| Crystal | System | Functional | Remark | Result |
|---|---|---|---|---|
| gaseous Ga(OH2) | name: aquagallium | binary-encounter-Bethe (BEB) theory on G0W0 levels//ωB97X-D3(BJ) | not checked against measurements | σ_ion (total, electron impact, 50 eV) 7.27 Å²; σ_ion (total, electron impact, 70 eV) 7.27 Å²; σ_ion (total, electron impact, 100 eV) 6.87 Å²; σ_ion (total, electron impact, 200 eV) 5.47 Å²; σ_ion (total, electron impact, 500 eV) 3.40 Å²; σ_ion (total, electron impact, 1000 eV) 2.16 Å² |
| OH-terminated SiO₂(101) (α-cristobalite, single silanols, 4.9 OH nm⁻²) | etch step (*CH2)SiF3 + HF(g) + NH3(g) → *CH3 + NH3(g) + SiF4(g) (HF breaking the last Si-C back bond, with NH3 as the proton's relay), 1.63 nm² slab model | HSE06-D3(BJ)//r²SCAN+rVV10 with a CCSD(T) cluster correction | r2SCAN+rVV10 missed its lab check on barriers; a barrierless path may exist; a higher saddle may lie on the way; the saddle covers only a later part of the step; the saddle covers only part of the step | transition-state energy relative to the adsorbed products 1.89 eV |
| aqueous complexation reaction [Bi(C₃H₄N₂)(H₂O)₇]3+ + C₃H₄N₂ = [Bi(C₃H₄N₂)₂(H₂O)₆]3+ + H₂O | ligand, in any protonation state: imidazole | r²SCAN-D4/SMD//B3LYP-D4 with no outer waters | the same calculation in ωB97M-V/SMD missed its lab check; the method's mean absolute error on like measurements is 10.1 log units | log10 of the association constant at 25 °C 1.8 |
| adsorbate-free NiAl(110) | ordered monolayer of the thiol C6H5F9S (R-SH → RS* + ½ H2, R = 1H,1H,2H,2H-perfluorohexyl), 3.46 molecules per square nanometre, with 2 in the computational cell | optB88-vdW on rev-vdW-DF2 geometries | not checked against measurements | energy of reaction per attached molecule starting from the unfunctionalised substrate and the gas (negative if downhill) -1.79 eV |